Re (P6_3/mmc), isolated [2-1-10] wire in vacuum, 0.45 nm in diameter,, 3 atoms/cell, 300 K, I ∥ wire axis by PBEsol on rescaled r2SCAN geometries (remark: not checked against measurements; functionals differ widely on its moments) => ballistic conductance G_b 4.01 G₀, Sharvin conductance per unit area 1.96 ×10¹⁵ S/m², ballistic conductance per unit area relative to bulk 1.69, bulk-normalized conductivity (CRTA, same τ as bulk) 1.47
TiSi2 (Cmcm), isolated [100] wire in vacuum, 0.45 nm in diameter,, wire stoichiometry TiSi3, 4 atoms in the 1D unit cell, temperature 300 K, axial current flow by PBEsol on rescaled r2SCAN geometries (remark: not checked against measurements; partly reconstructed from the ideal cut) => ballistic Landauer conductance at μ − E_F = -0.2 eV 1.55 G₀, ballistic Landauer conductance at μ − E_F = -0.1 eV 1.27 G₀, ballistic Landauer conductance at μ − E_F = +0.1 eV 2.42 G₀, ballistic Landauer conductance at μ − E_F = +0.2 eV 2.47 G₀
TaSi2 (P6222), free-standing 1.07 nm diameter [2-1-10] nanowire, 30 atoms per repeat, as Ta10Si20, 300 K, current along the wire by PBEsol on rescaled r2SCAN geometries (remark: not checked against measurements; partly reconstructed from the ideal cut; functionals differ widely on its moments) => ballistic Landauer conductance at μ − E_F = -0.2 eV 4.24 G₀, ballistic Landauer conductance at μ − E_F = -0.1 eV 2.97 G₀, ballistic Landauer conductance at μ − E_F = +0.1 eV 2.13 G₀, ballistic Landauer conductance at μ − E_F = +0.2 eV 2.85 G₀
TaN (Fm-3m), isolated [100] wire in vacuum, 0.99 nm in diameter,, wire stoichiometry Ta16N16, 32 atoms in the 1D unit cell, temperature 300 K, axial current flow by RPBE on rescaled r2SCAN geometries (remark: not checked against measurements; functionals differ widely on its moments) => ballistic Landauer conductance at μ − E_F = -0.2 eV 8.95 G₀, ballistic Landauer conductance at μ − E_F = -0.1 eV 8.68 G₀, ballistic Landauer conductance at μ − E_F = +0.1 eV 8.79 G₀, ballistic Landauer conductance at μ − E_F = +0.2 eV 7.68 G₀
TaC (Fm-3m), isolated [110] wire in vacuum, 0.42 nm in diameter,, wire stoichiometry Ta2C2, 4 atoms in the 1D unit cell, temperature 300 K, axial current flow by PBEsol on rescaled r2SCAN geometries (remark: not checked against measurements) => ballistic Landauer conductance at μ − E_F = -0.2 eV 2.68 G₀, ballistic Landauer conductance at μ − E_F = -0.1 eV 1.66 G₀, ballistic Landauer conductance at μ − E_F = +0.1 eV 0.977 G₀, ballistic Landauer conductance at μ − E_F = +0.2 eV 0.995 G₀
ZrN (Fm-3m), isolated [100] wire in vacuum, 1.03 nm in diameter,, wire stoichiometry Zr16N16, 32 atoms in the 1D unit cell, temperature 300 K, axial current flow by PBEsol on rescaled r2SCAN geometries (remark: not checked against measurements) => ballistic conductance G_b 10.5 G₀, Sharvin conductance per unit area 0.979 ×10¹⁵ S/m², ballistic conductance per unit area relative to bulk 0.925, bulk-normalized conductivity (CRTA, same τ as bulk) 0.553
Mo3Al (Pm-3n), isolated [100] wire in vacuum, 0.97 nm in diameter,, wire stoichiometry Al6Mo18, 24 atoms in the 1D unit cell, temperature 300 K, axial current flow by r²SCAN (remark: not checked against measurements; magnetic here, unlike the bulk, perhaps spuriously; functionals differ widely on its moments) => ballistic conductance G_b 4.48 G₀, Sharvin conductance per unit area 0.472 ×10¹⁵ S/m², ballistic conductance per unit area relative to bulk 0.820, bulk-normalized conductivity (CRTA, same τ as bulk) 0.551, G↑/(G↑ + G↓) in the ballistic limit (↑ = majority spin) 58 %
Ir (Fm-3m), isolated [100] wire in vacuum, 2.04 nm in diameter,, 88 atoms/cell, 300 K, I ∥ wire axis by RPBE on rescaled r2SCAN geometries (remark: not checked against measurements) => ballistic conductance G_b 37.9 G₀, Sharvin conductance per unit area 0.884 ×10¹⁵ S/m², ballistic conductance per unit area relative to bulk 0.440, bulk-normalized conductivity (CRTA, same τ as bulk) 0.169
Al3Ir (P6_3/mmc), isolated [2-1-10] wire in vacuum, 0.85 nm in diameter,, wire stoichiometry Al12Ir4, 16 atoms in the 1D unit cell, temperature 300 K, axial current flow by r²SCAN (remark: not checked against measurements; partly reconstructed from the ideal cut) => ballistic conductance G_b 3.30 G₀, Sharvin conductance per unit area 0.447 ×10¹⁵ S/m², ballistic conductance per unit area relative to bulk 1.90, bulk-normalized conductivity (CRTA, same τ as bulk) 2.21
PdSi (Pnma), isolated [010] wire in vacuum, 0.87 nm in diameter,, wire stoichiometry Pd7Si7, 14 atoms in the 1D unit cell, temperature 300 K, axial current flow by RPBE on rescaled r2SCAN geometries (remark: not checked against measurements) => ballistic Landauer conductance at μ − E_F = -0.2 eV 4.12 G₀, ballistic Landauer conductance at μ − E_F = -0.1 eV 2.47 G₀, ballistic Landauer conductance at μ − E_F = +0.1 eV 4.75 G₀, ballistic Landauer conductance at μ − E_F = +0.2 eV 4.37 G₀
Nb3Al (Pm-3n), isolated [110] wire in vacuum, 0.58 nm in diameter,, wire stoichiometry Al3Nb8, 11 atoms in the 1D unit cell, temperature 300 K, axial current flow by RPBE on rescaled r2SCAN geometries (remark: not checked against measurements; partly reconstructed from the ideal cut; functionals differ widely on its moments; very sensitive to the Fermi level) => ballistic conductance G_b 0.808 G₀, Sharvin conductance per unit area 0.234 ×10¹⁵ S/m², ballistic conductance per unit area relative to bulk 0.237, bulk-normalized conductivity (CRTA, same τ as bulk) 0.126, G↑/(G↑ + G↓) in the ballistic limit (↑ = majority spin) 61 %
PtAl2 (Fm-3m), isolated [100] wire in vacuum, 0.47 nm in diameter,, wire stoichiometry Al4Pt2, 6 atoms in the 1D unit cell, temperature 300 K, axial current flow by RPBE on rescaled r2SCAN geometries (remark: not checked against measurements) => ballistic Landauer conductance at μ − E_F = -0.2 eV 1.01 G₀, ballistic Landauer conductance at μ − E_F = -0.1 eV 1.38 G₀, ballistic Landauer conductance at μ − E_F = +0.1 eV 1.90 G₀, ballistic Landauer conductance at μ − E_F = +0.2 eV 1.18 G₀
Mo3Si (Pm-3n), isolated [100] wire in vacuum, 0.96 nm in diameter,, wire stoichiometry Mo18Si6, 24 atoms in the 1D unit cell, temperature 300 K, axial current flow by RPBE on rescaled r2SCAN geometries (remark: not checked against measurements) => ballistic Landauer conductance at μ − E_F = -0.2 eV 6.96 G₀, ballistic Landauer conductance at μ − E_F = -0.1 eV 7.20 G₀, ballistic Landauer conductance at μ − E_F = +0.1 eV 6.74 G₀, ballistic Landauer conductance at μ − E_F = +0.2 eV 7.75 G₀
HfN (Fm-3m), isolated [110] wire in vacuum, 0.43 nm in diameter,, wire stoichiometry Hf2N2, 4 atoms in the 1D unit cell, temperature 300 K, axial current flow by RPBE on rescaled r2SCAN geometries (remark: not checked against measurements; gapped, so only thermal carriers conduct and the value is very unsure) => ballistic conductance G_b 0.0017 G₀, Sharvin conductance per unit area 0.0009 ×10¹⁵ S/m², ballistic conductance per unit area relative to bulk 0.0008, bulk-normalized conductivity (CRTA, same τ as bulk) 0.0001
Pt2Al3 (P-3m1), free-standing 1.03 nm diameter [10-10] nanowire, 38 atoms per repeat, as Al22Pt16, 300 K, current along the wire by PBEsol on rescaled r2SCAN geometries (remark: not checked against measurements) => ballistic conductance G_b 4.67 G₀, Sharvin conductance per unit area 0.437 ×10¹⁵ S/m², ballistic conductance per unit area relative to bulk 0.899, bulk-normalized conductivity (CRTA, same τ as bulk) 0.455
Al3Hf (I4/mmm), isolated [110] wire in vacuum, 1.28 nm in diameter,, D0₂₂ phase, 42 atoms per 1D cell, Al31Hf11, 300 K, j ∥ wire axis by PBEsol on rescaled r2SCAN geometries (remark: not checked against measurements) => ballistic conductance G_b 6.12 G₀, Sharvin conductance per unit area 0.369 ×10¹⁵ S/m², ballistic conductance per unit area relative to bulk 0.799, bulk-normalized conductivity (CRTA, same τ as bulk) 0.328
AuAl2 (Fm-3m), isolated [110] wire in vacuum, 0.47 nm in diameter,, wire stoichiometry Al3Au, 4 atoms in the 1D unit cell, temperature 300 K, axial current flow by RPBE on rescaled r2SCAN geometries (remark: not checked against measurements; partly reconstructed from the ideal cut) => ballistic Landauer conductance at μ − E_F = -0.2 eV 3.84 G₀, ballistic Landauer conductance at μ − E_F = -0.1 eV 2.57 G₀, ballistic Landauer conductance at μ − E_F = +0.1 eV 2.72 G₀, ballistic Landauer conductance at μ − E_F = +0.2 eV 2.06 G₀
NbSi2 (P6222), free-standing 0.97 nm diameter [10-10] nanowire, 42 atoms per repeat, as Nb14Si28, 300 K, current along the wire by PBEsol + non-self-consistent spin-orbit coupling on rescaled r2SCAN geometries (remark: not checked against measurements) => ballistic Landauer conductance at μ − E_F = -0.2 eV 2.65 G₀, ballistic Landauer conductance at μ − E_F = -0.1 eV 2.53 G₀, ballistic Landauer conductance at μ − E_F = +0.1 eV 2.72 G₀, ballistic Landauer conductance at μ − E_F = +0.2 eV 2.88 G₀
IrSi (Pnma), isolated [001] wire in vacuum, 1.07 nm in diameter,, wire stoichiometry Ir20Si20, 40 atoms in the 1D unit cell, temperature 300 K, axial current flow by RPBE on rescaled r2SCAN geometries (remark: not checked against measurements) => ballistic conductance G_b 3.19 G₀, Sharvin conductance per unit area 0.268 ×10¹⁵ S/m², ballistic conductance per unit area relative to bulk 0.826, bulk-normalized conductivity (CRTA, same τ as bulk) 0.465
TaAs (I41md), free-standing 1.62 nm diameter [110] nanowire, 58 atoms per repeat, as Ta29As29, 300 K, current along the wire by r²SCAN (remark: not checked against measurements; partly reconstructed from the ideal cut; a lower structure may have been missed) => ballistic conductance G_b 3.27 G₀, Sharvin conductance per unit area 0.122 ×10¹⁵ S/m², ballistic conductance per unit area relative to bulk 2.80, bulk-normalized conductivity (CRTA, same τ as bulk) 0.741
Ti (P63/mmc), free-standing 0.42 nm diameter [10-10] nanowire, 4 atoms per repeat, 300 K, current along the wire by r²SCAN (remark: not checked against measurements; magnetic here, unlike the bulk, perhaps spuriously; a lower magnetic state may have been missed) => ballistic conductance G_b 3.01 G₀, Sharvin conductance per unit area 1.71 ×10¹⁵ S/m², ballistic conductance per unit area relative to bulk 2.88, bulk-normalized conductivity (CRTA, same τ as bulk) 3.71, G↑/(G↑ + G↓) in the ballistic limit (↑ = majority spin) 66 %
Co (P6_3/mmc), isolated [10-10] wire in vacuum, 1.19 nm in diameter,, 46 atoms/cell, 300 K, I ∥ wire axis by RPBE on rescaled PBEsol geometries (remark: not checked against measurements; a lower magnetic state may have been missed) => ballistic conductance G_b 12.3 G₀, Sharvin conductance per unit area 0.814 ×10¹⁵ S/m², ballistic conductance per unit area relative to bulk 0.786, bulk-normalized conductivity (CRTA, same τ as bulk) 0.720, G↑/(G↑ + G↓) in the ballistic limit (↑ = majority spin) 57 %
Al2Sc (Fd-3m), isolated [110] wire in vacuum, 0.46 nm in diameter,, wire stoichiometry Al3Sc2, 5 atoms in the 1D unit cell, temperature 300 K, axial current flow by r²SCAN (remark: not checked against measurements; magnetic here, unlike the bulk, perhaps spuriously; a lower magnetic state may have been missed) => ballistic Landauer conductance at μ − E_F = -0.2 eV 0.689 G₀, ballistic Landauer conductance at μ − E_F = -0.1 eV 0.0618 G₀, ballistic Landauer conductance at μ − E_F = +0.1 eV 0.0606 G₀, ballistic Landauer conductance at μ − E_F = +0.2 eV 0.998 G₀